Simulation summary

We ran HSE06 hybrid DFT on the (010) surface of Bi₃SbTe₆ (#11) (8.6 Å slab) and found that its ionization potential (IP) is 5.19 eV.

We ran N12 on the (11-20) surface of KTe (#194) (5.6 Å slab) and found that its ionization potential (IP) is 3.02 eV.

We ran DFT (PBEsol) on a neutral Ba vacancy (8-fold site) in Ba2SiSe4 (Ama2) (28-atom cell) (remark: doubtful: the moment doesn't fit the electron count, so bands are partly filled on this k-mesh) and found that its total magnetization of the cell is 1.493 Bohr magnetons and its largest on-site spin moment is 0.222 Bohr magnetons.

When N substituting for B (next to 6 B) in B13C2 (R-3m) (1.92% N) is calculated with HSE06 hybrid DFT (remark: doubtful: the cell isn't fully relaxed), the N(E) within ~0.4 eV of E_F is 0.102 states/eV per atom.

When Te substituting for Se (site 2 of 5) in Zr2Sn2S3Se5 (P3m1) (1 in 20) is calculated with r²SCAN+rVV10, the ΔE_sub is 0.89 eV.

When Pd₃Fe₈Mn (#47) is calculated with HSEsol, the calculated E_gap is 0.00 eV.

When AgPdZrMg (#216) is calculated with DFT (PBEsol), the volume per atom is 17.7 Å³ per atom.

We ran r²SCAN+rVV10 on Bi on the Mg site in MnSc₃Mg₂S₈ (#166) (substituted fraction x = 1/4) and found that its N(E) within ~0.4 eV of E_F is 0.129 states/eV per atom, its degree of spin polarisation around E_F is 97.06 %, its total magnetization of the cell is 9 Bohr magnetons and its largest on-site spin moment is 4.359 Bohr magnetons.